Calculated properties

We ran r2SCAN-D4//ωB97X-D3(BJ) on the gas-phase ion-pair formation e⁻ + GeMeF → GeF⁺ + CH3⁻ + e⁻ (remark: not checked against measurements) and found that its thermochemical threshold at 0 K is 10.37 eV.

When the gas-phase dissociative electron attachment e⁻ + InCl2(dmp) → InCl2 + dmp⁻ (dmp: 3-dimethylaminopropyl) is calculated with B2GP-PLYP-D3(BJ)//ωB97X-D3(BJ) (remark: not checked against measurements), the thermochemical threshold at 0 K is 3.67 eV.

We ran r2SCAN-D4//ωB97X-D3(BJ) on the InF⁻ + I dissociation channel of electron attachment to an isolated InFI molecule (remark: not checked against measurements) and found that its thermochemical threshold at 0 K is 0.60 eV.

We ran PBE0-D3(BJ)//ωB97X-D3(BJ) on the gas-phase ion-pair formation e⁻ + CClI → CI⁺ + Cl⁻ + e⁻ (remark: not checked against measurements) and found that its thermochemical threshold at 0 K is 8.65 eV.